DFT results

1. powellite (MoCaO4): DFT (PBE) lattice constant a 5.284 Å, lattice constant c 11.57 Å, density 4.111 g/cm³, mean distance to the nearest neighbour 1.902 Å, shortest distance between two atoms 1.788 Å; vs lab value: a = 5.226, c = 11.43 Å (scheelite, 298 K, X-ray diffraction), density 4.34 g/cm³ (powellite)